Simulation summary

crystal & symmetry & case & functional & remark & result \\
\hline
NaScCuAgCl6 & R3, No. 146 & - & GGA-PBEsol & - & modulus of rigidity (Hill average) 10.32 GPa; Hill Young's modulus EH 27.91 GPa; elastic constant C11 49.11 GPa; elastic constant C12 25.93 GPa; elastic constant C13 23.46 GPa; elastic constant C33 40.62 GPa \\
TaMoCo4 & F-43m, No. 216 & - & optB88-vdW & - & density of states within about 0.2 eV of the Fermi energy 1.786 states/eV per atom \\
Cd2Be3STe4 & R3m, No. 160 & - & HSE06 & - & computed E_gap 1.38 eV \\
zinc metatitanate (ZnTiO3) & Cmc21, No. 36 & - & rigid-ion Morse (force field) & doubtful: it relaxed to a cell whose proportions differ from the given one's by over 8% & bulk modulus K 180 GPa \\
TaW6 & R-3m, No. 166 & - & HSE06 & - & density of states within about 0.2 eV of the Fermi energy 0.262 states/eV per atom; modulus of rigidity (Hill average) 156.6 GPa; Hill Young's modulus EH 402.5 GPa; elastic constant C11 511.8 GPa; elastic constant C12 208.5 GPa; elastic constant C13 217.2 GPa \\
MgCdSTe & R3m, No. 160 & biaxially strained by +1% in the (0001) plane & GGA-PBEsol & - & E_strain 1.373 meV atom⁻¹; direction-averaged in-plane stress σip (positive for tension) 0.804 GPa \\
Fe5Ga & Cmmm, No. 65 & - & PBEsol+SOC & - & net spin moment 1.91 μ_B/atom \\
Rb3KCu4O4 & Imm2 & - & GGA-PBEsol & doubtful & orientationally averaged effective hole mass (harmonic average) 0.740 m_0 \\